Computed values

TiAl2 [I41/amd], Nb substituting for Ti, 1 in 8
functional: DFT (PBEsol)
density of states within about 0.4 eV of the Fermi energy: 0.464 states/eV per atom

ZrWC2 [P-6m2], (11-20) surface, 6.1 Å film
functional: DFT (PBEsol)
mean nearest-neighbour distance: 2.081 angstrom
slab thickness between the outermost nuclei: 4.827 angstrom
shortest interatomic contact: 1.976 angstrom

TaNbVN3 [P3m1], neutral N vacancy (next to 3 Nb and 3 V), 24-atom cell, from the pure elements
functional: SevenNet-l3i5 (machine-learned potential)
E<sub>form</sub>: 2.2 eV

Cu3Au-type Pt<sub>3</sub>Zn, (111)-oriented surface, 6.7-Å-thick slab
functional: DFT-LDA
workfunction: 5.6 eV

Cd<sub>2</sub>HgZn<sub>5</sub>S<sub>8</sub> (cadmium mercury zinc sulfide) [Pm]
functional: PET-OMat-S (machine-learned potential)
isotropic shear modulus μ (Hill approximation): 24.74 GPa
isotropic Young's modulus in the Voigt–Reuss–Hill (VRH) scheme: 65.37 GPa
largest normal-mode wavenumber at the simulation cell's Brillouin-zone center: 316.9 1/cm
ΔH<sub>mix</sub> relative to Hg<sub>3</sub>Zn<sub>5</sub>S<sub>8</sub> (Pm) and Cd<sub>3</sub>Zn<sub>5</sub>S<sub>8</sub> (Pm): 0.367 meV per atom
VRH Poisson's ratio: 0.321
isotropic aggregate V<sub>P</sub>: 4.481 km/s

monoclinic zirconia [P2<sub>1</sub>/c]
functional: DFT (PBEsol)
remark: doubtful: it includes the strain energy of another functional's geometry
formation energy per atom: -3.6 eV atom⁻¹
experimental value: formation enthalpy = -1101 kJ/mol (monoclinic)

ordered Al₀.₁₂₅In₀.₁₂₅Ga₀.₇₅As [I4̄2m]
functional: mBJ
computed bandgap: 1.7 eV

chalcopyrite MgSiN2 [I-42d], (110) surface, 8.1 Å film
functional: DFT (PBEsol)
E<sub>vac</sub> − E<sub>VBM</sub>: 5.3 eV

BVS4 [I-4]
functional: HSE06 hybrid DFT
computed smallest direct gap: 1.492 eV

PbC2O4 [P-1], sheet, 1 layer
functional: rev-vdW-DF2
energy of cleavage: 0.5 J m-2

Si<sub>4</sub>Ge<sub>3</sub>C [P-43m]
functional: PET-MAD-S 1.6 (machine-learned potential)
largest normal-mode wavenumber at the simulation cell's Brillouin-zone center: 584.9 1/cm
ΔH<sub>mix</sub> relative to SiGe (F-43m) and SiC (F-43m): 264.3 meV per atom

Li<sub>2</sub>SbNbO<sub>6</sub> [R-3], (11-20)-oriented surface, 10.4-Å-thick slab
functional: rSCAN
computed smallest direct gap: 2.500 eV

Mg<sub>3</sub>WO<sub>6</sub> (magnesium tungsten oxide) [P2<sub>1</sub>/c]
functional: SCAN
remark: doubtful: it includes the strain energy of another functional's geometry
formation energy per atom: -2.8 eV atom⁻¹

AuAgAl [R3m], (11-20) surface, 5.9 Å film
functional: DFT-LDA
density of states within about 0.2 eV of the Fermi energy: 0.302 states/eV per atom

TaWTe<sub>4</sub> (tantalum tungsten telluride) [P-6m2], chromium atom occupying a tungsten lattice site (Cr<sub>W</sub>), 1-in-4 replacement
functional: SevenNet-0 (machine-learned potential)
remark: doubtful: it includes the strain energy of another functional's geometry
substitution energy E<sub>sub</sub>: 0.3 eV

KLiTaNbO<sub>6</sub> [R3]
functional: DFT (PBE)
density: 5.350 g/cc
mean nearest-neighbour distance: 2.009 angstrom
lattice parameter along the a axis: 5.628 angstrom
c-axis lattice parameter: 14.12 angstrom
average distance between Nb and its 3 nearest neighbours: 1.918 angstrom
average distance between Ta and its 3 nearest neighbours: 1.899 angstrom